Calculated properties

Within HSE06 (relaxed in HSE06) + transition-state theory with r2SCAN prefactors, vacant O site in amorphous Ga–Zn oxide (Ga:Zn = 1:1) (model 6 (162 atoms/cell)) (remark: a learned potential made the glass; not checked against measurements) is found to have a log10 D (cm²/s) at 100 °C, q = +2 of -23.8, a log10 D (cm²/s) at 200 °C, q = +2 of -19.3, a log10 D (cm²/s) at 300 °C, q = +2 of -16.4 and a log10 D (cm²/s) at 400 °C, q = +2 of -14.3.